HSE06 predicts that a Si dangling bond (backed by three Si) near the interface of Al2O3 on Si(001) (0.5 Å into the Si from interface 2, the lower (001) face of Si against Al2O3, total charge 0, reaction: Si-F + H2O → Si-OH + HF) (remark: one path at one site in one model; an end point may not be fully relaxed; the path dips below its end; not checked against measurements) has an energy of the final state relative to the neutral passivated site alone and H2O in the gas of 0.27 eV.

RPBE predicts that a Ge dangling bond back-bonded to three Ge atoms near the Al2O3/Ge(001) interface (0.7 Å into the Ge from interface 1, the upper (001) face of Ge against Al2O3, total charge 0, reaction: Ge-H + H2O → Ge-OH + H2) (remark: one path at one site in one model; an end point may not be fully relaxed; not checked against measurements) has an energy of the final state relative to the neutral passivated site alone and H2O in the gas of 1.15 eV.